Simulation summary

compound; space group; functional; result
orthorhombic K3AuSi4; Pmmn; r2SCAN meta-GGA; "calculated density 3.03 g/cc; E_hull (compound itself excluded from the hull) -28 meV per atom; atomisation energy per atom 3.29 eV per atom"
orthorhombic ScTa2C3; Immm; r2SCAN meta-GGA; "calculated density 10.77 g/cc; E_hull (compound itself excluded from the hull) -10 meV per atom; atomisation energy per atom 7.93 eV per atom; D(EF) 0.23 per eV per atom"
cubic HfZn; Pm-3m; r²SCAN+rVV10; "calculated density 11.62 g/cc; E_hull (compound itself excluded from the hull) 10 meV per atom; atomisation energy per atom 4.43 eV per atom; D(EF) 0.22 per eV per atom"
cubic lithium hexaboride; Pm-3m; r2SCAN meta-GGA; "calculated density 1.69 g/cc; E_hull (compound itself excluded from the hull) 176 meV per atom; D(EF) 0.14 per eV per atom"